[r²SCAN+rVV10] Sn₄SbTeSe₂ (P2/m, #10): states at the Fermi level per eV per atom of its element (Sn 5s) = 0.17, states at the Fermi level per eV per atom of its element (Sn 5p) = 0.19, states at the Fermi level per eV per atom of its element (Sb 5s) = 0.020, states at the Fermi level per eV per atom of its element (Sb 5p) = 0.57, states at the Fermi level per eV per atom of its element (Te 5s) = 0.013, states at the Fermi level per eV per atom of its element (Te 5p) = 0.20
[r²SCAN] Sr2Pd6As3 (P-62m): colour CIELAB (L*) = 77, colour CIELAB (a*) = 2, colour CIELAB (b*) = 0.00, colour CIELAB (C*) = 2
[GW (G0W0 from r²SCAN)] C₆H₁₁Cl₃O₂ (P2₁, #4): calculated band gap = 9.20 eV
[r²SCAN+rVV10] C₁₁H₁₁ClNO₅Re (Pc, #7): field gradient Vzz (N) = -5.56 ×10²¹ V/m², field gradient's asymmetry (N) = 0.07, quadrupole coupling size (N) = 2.75 MHz, highest NQR line (N) = 2.11 MHz, field gradient Vzz (Re) = -17.5 ×10²¹ V/m², field gradient's asymmetry (Re) = 0.98
[r²SCAN] FeAs₄ (C2/m, #12): bulk modulus = 110 GPa
[r²SCAN] ZrTa₂Ga₂ (P4/mbm, #127): states at Fermi level with spin-orbit coupling = 0.54 per eV per atom
[r²SCAN] AgAuZn₆ (P-6m2, #187): mean Bader charge (Ag) = -0.40 e, mean Bader charge (Au) = -0.89 e, mean Bader charge (Zn) = 0.22 e
[r²SCAN] CaLaIn2 (P4/mmm): quadrupole coupling size (La) = 3.64 MHz, highest NQR line (La) = 0.780 MHz, field gradient Vzz (In) = -0.76 ×10²¹ V/m², field gradient's asymmetry (In) = 0.00, quadrupole coupling size (In) = 14.2 MHz, highest NQR line (In) = 2.37 MHz
[r²SCAN] Ir₃S₄ (C2/m, #12): volume = 16.1 Å³ per atom
[r²SCAN+U+rVV10] NpTiCl₆ (C2/m, #12): electron mass within layers = 1.2 m_e, electron density of states mass = 1.5 m_e, effective density of conduction states at 300 K = 4.6e+19 per cm³, distance to the next conduction band of its spin = 0.11 eV, distance to the conduction bottom of the other spin = 0.84 eV, hole mass = 4.5 m_e
[r²SCAN] Sr₂Ca₂Zn (I4/mmm, #139): magnetisation = 0.010 T, spin polarisation at Fermi level = -17 %
[r²SCAN] V2NiPt6 (Fmmm): magnetic moment = 0.34 μB per atom
[r²SCAN] Cu3F8 (P21/c): volume = 11.7 Å³ per atom
[r²SCAN] CsRh2As2 (I4/mmm): elastic constant (C11) = 117 GPa, elastic constant (C12) = 48.9 GPa, elastic constant (C13) = 26.8 GPa, elastic constant (C33) = 62.3 GPa, elastic constant (C44) = 26.2 GPa, elastic constant (C66) = 70.5 GPa
[r²SCAN] Fr₂MnFe(CN)₆ (Fm-3m, #225): electrons per atom (filled shells, Mn 3d) = 5.2, band centre from the valence band top (filled shells, Mn 3d) = -1.69 eV, electrons per atom (filled shells, Fe 3d) = 6.8, band centre from the valence band top (filled shells, Fe 3d) = -2.23 eV, electrons per atom (filled shells, C 2p) = 2.5, band centre from the valence band top (filled shells, C 2p) = -4.72 eV
[r²SCAN] La2Au3Al4Si (P-4m2): electrons per atom (filled shells, La 5d) = 2.3, band centre from the Fermi level (filled shells, La 5d) = -2.35 eV, electrons per atom (filled shells, La 4f) = 0.2, band centre from the Fermi level (filled shells, La 4f) = -1.96 eV, electrons per atom (filled shells, Au 5d) = 9.5, band centre from the Fermi level (filled shells, Au 5d) = -5.54 eV
[r²SCAN] Fr₂NaCrH₆ (P-3m1, #164): mean spins with what they induce (Cr) = 3 μB
[r²SCAN] BaCa₃Si₁₀O₆N₁₂ (P1, #1): formation energy = -1.99 eV per atom
[r²SCAN] V₉Se₈ (P1, #1): bulk over shear modulus = 1.42, longitudinal sound speed = 4.48 km/s, transverse sound speed = 2.70 km/s, mean sound speed = 2.98 km/s, Debye temperature = 334 K, minimum lattice thermal conductivity = 0.78 W/(m K)
[r²SCAN] Sc₂(SO₃)₃ (P6₃/m, #176): electron density of states mass = 2.3 m_e, effective density of conduction states at 300 K = 8.7e+19 per cm³, distance to the next conduction band = 0.20 eV, hole mass = 10 m_e, hole density of states mass = 18 m_e, effective density of valence states at 300 K = 2e+21 per cm³
[r²SCAN shifted to the HSE06 gap] Pb₂HgO₂BrCl (Cm, #8): refractive index at 589 nm (nearly perpendicular to the ab plane) = 2.27, refractive index at 589 nm (along b) = 2.33, refractive index at 589 nm (at 3° from a) = 2.38
[r²SCAN] TiGaAl2 (P4/mmm): bulk modulus = 115 GPa
[r²SCAN+U] AgV2(PO4)(P2O7) (C2/c): mean Bader basin volume (Ag) = 20.6 Å³, mean Bader basin volume (V) = 8.0 Å³, mean Bader basin volume (P) = 2.7 Å³, mean Bader basin volume (O) = 13.9 Å³
[r²SCAN+rVV10] RbMg₄Bi₂Sb (P4/mmm, #123): electron effective mass = 0.38 electron masses
[r²SCAN] Ni₆CuAl₅ (Immm, #71): resistivity times mean free path along worst axis = 9.35 ×10⁻¹⁶ Ω m²
[r²SCAN] Ti2WSi2 (P4/mbm): field gradient Vzz (Si) = -1.80 ×10²¹ V/m², field gradient's asymmetry (Si) = 0.67
[r²SCAN+U] BiUTiO₆ (P-31c, #163): effective density of valence states at 300 K = 2e+21 per cm³, distance to the next valence band of its spin = 0.00 eV, distance to the valence top of the other spin = 0.41 eV
[r²SCAN] BaCaGe₃ (Cmcm, #63): resistivity times mean free path along worst axis = 59.6 ×10⁻¹⁶ Ω m²
[r²SCAN] GdNiSn (Pnma, #62): states at the Fermi level = 0.63 per eV per atom
[r²SCAN] BaRh₆Si₄ (P-6m2, #187): interband ε2 (3 eV) = 13, interband ε2 (5 eV) = 8.2
[r²SCAN] Li₃YPu₂S₆ (C2/m, #12): mean Bader charge (Li) = 0.91 e, mean Bader charge (Y) = 2.01 e, mean Bader charge (Pu) = 1.81 e, mean Bader charge (S) = -1.39 e
[r²SCAN+rVV10] La₂MnSb₄ (P-4m2, #115): elastic constant (C11) = 109 GPa, elastic constant (C12) = 49.0 GPa, elastic constant (C13) = 47.6 GPa, elastic constant (C33) = 60.8 GPa, elastic constant (C44) = 36.1 GPa, elastic constant (C66) = 47.5 GPa